Computed values

crystal & symmetry & case & lab value & functional & remark & calculated band gap E$_g$ [eV] \\
\hline
rock-salt tin monophosphide & - & under uniaxial strain of -4.5% in the [001] direction & - & vdW-DF2 & - & 0.00 \\
orthorhombic TiHfGe$_2$Si$_2$ & #22 & (001) biaxial strain, ε$_∥$ = +2.4%, ε$_⊥$ = 0 & - & DFT (PBE) & - & 0.00 \\
rhombohedral ZrAl$_2$SrO$_6$ & #155 & P = 12 GPa & - & PBE0@PBE & - & 6.32 \\
orthorhombic V$_2$CSi & #59 & P = 3 GPa & - & DFT (PBEsol) & doubtful: it relaxed to a cell whose proportions differ from the given one's by over 8% & 0.00 \\
trigonal GaInPSb & #156 & +2.4% (0001) biaxial strain & - & DFT (PBEsol) & - & 0.00 \\
SnGe2O6 & C222 & at 8 GPa & - & HSE06 hybrid DFT & - & 3.12 \\
cubic barium difluoride & - & -3% (110) biaxial strain & unstrained BaF2 (Fm-3m): band gap = 10.6 eV & GW (G0W0 from PBE) & - & 9.51 \\
cubic SnPbSr$_2$O$_6$ & #225 & in the Sr$_2$TiSnO$_6$ lattice & - & mBJ & - & 2.40 \\
trigonal ScGe$_2$SbTe$_5$ & #156 & - & - & DFT-LDA & - & 0.26 \\
rhombohedral VZrN$_2$ & #166 & P = 8 GPa & - & DFT (PBEsol) & - & 0.00 \\
rhombohedral C (carbon) & #166 & +1% (0001) biaxial strain & unstrained C (diamond, Fd-3m): band gap = 5.45 eV (298 K) & HSE06 hybrid DFT & - & 0.00 \\
trigonal Al$_3$PAs$_2$ & #156 & - & - & DFT (PBE) & - & 1.40 \\
orthorhombic Al$_{12}$CuIr$_3$ & #25 & P = 2.5 GPa & - & r²SCAN+rVV10 & - & 0.00 \\
cubic TiHfLaKO$_6$ & #216 & P = 3 GPa & - & DFT (PBEsol) & - & 2.40 \\
tetragonal Mn$_2$CoFe$_2$ & #107 & - & - & DFT-LDA & - & 0.00 \\
BiGe2SbTe5 & P3m1 & - & - & HSE06 hybrid DFT & - & 0.68 \\
monoclinic Ru$_2$Cu$_3$NaS$_6$ & #12 & - & - & MS2 & - & 0.00 \\
monoclinic Sn$_8$Cu$_3$Au$_5$ & #12 & (001) biaxial strain, ε$_∥$ = +1.5%, ε$_⊥$ = 0 & - & r2SCAN meta-GGA & - & 0.00 \\
orthorhombic PtLa$_2$Si$_6$ & #38 & -0.8% (001) biaxial strain & - & DFT (PBE) & - & 0.00 \\
trigonal AlScYN$_3$ & #156 & under uniaxial strain of +2.4% in the [1$\bar{1}$00] direction & - & DFT (PBE) & - & 0.29 \\
WTe$_2$ (tungsten(IV) telluride) & - & freestanding sheet & - & revPBE & - & 1.02 \\
orthorhombic AgCoCu$_2$ & #47 & - & - & DFT (PBE) & - & 0.00 \\
tetragonal Sr$_2$RhO$_4$ (distrontium rhodate) & #139 & P = 10 GPa & - & DFT (PBE) & - & 0.00 \\
orthorhombic Al$_3$MgB$_8$ & #47 & - & - & DFT (PBEsol) & - & 0.00 \\
tetragonal TaAlPb$_2$O$_6$ & #123 & - & - & SCAN & - & 1.79 \\
hexagonal B$_3$N$_2$Sb & #194 & - & - & HSE06 hybrid DFT & - & 0.32 \\
SnGeO2 & - & sheet & - & DFT-LDA & - & 1.70 \\
MgCr2Te4 & Fd-3m & at 5 GPa & - & HSE06 hybrid DFT & - & 0.53 \\
SnSi2O6 & C2 & - & - & SCAN & - & 3.88 \\
cubic In$_4$PAs$_3$ & #215 & - & - & r2SCAN meta-GGA & - & 0.30 \\
hexagonal TiO (titanium(II) oxide) & #187 & - & - & revPBE & - & 0.00 \\
trigonal AlGa$_2$P$_3$ & #156 & under uniaxial strain of +1.2% in the [1$\bar{1}$00] direction & - & DFT (PBEsol) & - & 1.40 \\